Calculated properties

NdRuO3 (neodymium ruthenium oxide) (space group No. 221) by LAK → near-Fermi-level density of states (DOS, window half-width ≈ 0.2 eV) 1.475 states/eV per atom, spin polarisation near the Fermi level 47.32 %, highest spin magnetic moment among all atomic sites 3.180 μ_B
Ti2Ta2Si3Ge (space group No. 25) by DFT (PBE) → E_f -0.4 eV per atom
W, -1% equibiaxial strain in (001) by GFN1-xTB (tight binding) → strain energy 4.704 meV atom⁻¹, mean in-plane stress σ∥ (positive = tensile) -4.318 GPa
TiOsSb (space group P31m) by MACE-MPA-0 (machine-learned potential) → lowest ω_opt(Γ) (< 0 if imaginary) 66.82 cm^-1
LuFeTe3 (space group Pm-3m) by DFT (PBE) → E_f 0.0 eV per atom
TaSi4C5 (space group No. 156) by DFT (PBE) → average volume per atom 11 Å^3/atom
In2GaSb3 (indium gallium antimonide) (space group No. 44) by PET-MAD-S 1.6 (machine-learned potential) → elastic-constant Debye temperature TD 210.8 K
ZrNbN2 (space group P-6m2), +4.5% uniaxial strain along [11-20], other dimensions held by PW91 → theoretical electronic band gap 0.0 eV
Si3Ge3N8 (space group No. 146) by revTPSS → theoretical direct gap Eg,dir 3.237 eV
Bi3SbSe3Te3, nanosheet by hybrid DFT (HSE06) → theoretical direct gap Eg,dir 1.248 eV
ZrVSe4 (zirconium vanadium selenide) (space group No. 7), -0.8% equibiaxial strain in (001) by DFT (LDA) → average volume per atom 21 Å^3/atom
CsRbCa2I6 (cesium rubidium calcium iodide) (space group No. 123) by DFT (PBE) → effective mass of electrons 0.49 m₀
MgSiO3 (space group No. 12) by DFT (LDA) (remark: doubtful) → hole eff. mass (directional harmonic avg.) 7.474 m₀
Cr2WHfN4 (chromium tungsten hafnium nitride) (space group No. 156) by DFT (PBEsol) (remark: doubtful) → average volume per atom 9 Å^3/atom
InGaNSb (space group R3m) by DFT (PBE) → average volume per atom 22 Å^3/atom
In2GaAl3N6 (space group P31m), P31m order with 33% unlike pairs by PBEsol+D3(BJ) (remark: doubtful: it includes the strain energy of another functional's geometry) → E_f -0.8 eV per atom